DFT results

rev-vdW-DF2 run on solid W(C10H9)(allyl)(CO)2 (C10H9 has SMILES Cc1cc2cccc[c-]2c1), molecular crystal, space group P21/c, 4 formula units per primitive cell, hypothetical packing copied from the Mo analogue finished: average W–C bond length = 2.269 Å, minimum intermolecular O–H distance = 2.38 Å, shortest C···C contact between neighboring molecules = 3.36 Å, minimum intermolecular C–H distance = 2.80 Å, minimum intermolecular W–O distance = 4.19 Å